Simulation summary

Calculations on NiSiO3 (space group C2/c) with r²SCAN yield a magnetic moment of 0.0 μB/atom. Calculations on Zr2CN (space group R-3m) with r²SCAN yield a ΔEf of -1.5 eV atom⁻¹. Calculations on ZrNF (space group R-3m) with r²SCAN yield an average volume per atom of 12 A^3/atom. With r²SCAN+U, we obtain for SrV4O8 (space group C2/m) a ΔEf of -2.6 eV atom⁻¹. With HSE, we obtain for Cu2CdSnSeS3 (space group Cm) a calculated minimum vertical gap between the valence and conduction bands of 0.97 eV and a bandgap calculated with spin–orbit coupling (SOC) of 0.96 eV. With r²SCAN, we obtain for interstitial C in ZnMoN2 (space group P63mc) a C binding energy (one added atom) of -3.68 eV, a relaxation volume of one C interstitial of 10.4 Å3 and a ΔM_tot of the cell on adding one C atom of 1.19 μB. With r²SCAN+D4, we obtain for the (101) surface of YAlC (space group Cmcm) a WF of 3.6 eV. Calculations on the (100) surface of InAsS (space group P21/m) with r²SCAN+rVV10 yield an E_surf of 0.2 J/m2. With r²SCAN, we obtain for Ti2FePd9 (space group P4/mmm) a maximum magnetic moment on an individual atom of 3.64 μB, a volume magnetization μ0M of 0.00 T, an abs((N_↑ − N_↓)/(N_↑ + N_↓)) at EF of 0.00 % and an energy by which FM order is favored over the best competing order of -42 meV per magnetic atom. Calculations on the (100) surface of CrTiNbO6 (space group P42nm) with r²SCAN+U+rVV10 yield an E_surf of 1.5 J/m2. Calculations on the (0001) surface of Zr2Te3 (space group R-3) with r²SCAN+rVV10 yield an E_surf of 0.8 J/m2. With r²SCAN, we obtain for the (101) surface of NiPdGe (space group Pnma) (non-spin-polarized) an E_surf of 1.4 J/m2.